We ran r²SCAN on an O atom (bonded to 1 In, 1 Ga and 1 Zn; 3.41 Å from the defect) at an O vacancy (charge 0; the missing O was bonded to 1 In, 1 Ga and 1 Zn; nearest metals Ga at 1.6 Å, In at 2.4 Å, Zn at 2.5 Å, Zn at 2.8 Å and In at 3.0 Å) in a-InGaZnO4 model prepared by cooling at 270 K/ps (remark: such values missed their lab check; a learned potential made the glass; it may ionize in a larger cell) and found that its ¹⁷O NMR quadrupolar coupling parameter C_Q is 4.99 MHz and its η_Q is 0.13.
We ran r2SCAN+rVV10//rev-vdW-DF2 on CH3_ads on tungsten (110) (remark: the same calculation in rev-vdW-DF2 missed its lab check on binding energies) and found that its ΔG_ads (harmonic approximation, 200 °C, 10 Pa) is -1.52 eV, its ΔG_ads (harmonic approximation, 300 °C, 10 Pa) is -1.27 eV and its ΔG_ads (harmonic approximation, 400 °C, 10 Pa) is -1.03 eV.
We ran r2SCAN+rVV10 on an M-phase (P21/c) ZrO2 (010) film with 6 layers of metal ions and vacuum on both sides (uncovered surfaces, 2×1 periodic cell) (remark: not checked against measurements) and found that its avg. bond length of surface O (CN = 2) is 1.99 Å, its average q_Bader of surface O bound to 2 cations is -1.24 e, its avg. bond length of surface O (CN = 4) is 2.24 Å and its average q_Bader of surface O bound to 4 cations is -1.38 e.
When an O atom (bonded to 1 In, 1 Ga and 2 Zn; 3.09 Å from the defect) at interstitial H (charge -1; as H on metal; nearest metals In at 1.8 Å, In at 2.0 Å, Zn at 3.0 Å, Zn at 3.0 Å and Zn at 3.2 Å) in amorphous In-Ga-Zn-O (In:Ga:Zn = 1:1:4) is calculated with r²SCAN (remark: such values missed their lab check; a learned potential made the glass; usually not the lowest form at this charge; includes a lasting rearrangement of the glass), the ¹⁷O NMR quadrupolar coupling parameter C_Q is 3.07 MHz and the η_Q is 0.16.